{"compound": "gaseous ZnFCl", "system": "name: chlorofluorozinc", "method": "B2GP-PLYP-D3(BJ)//ωB97X-D3(BJ)", "VIE [eV]": 12.13}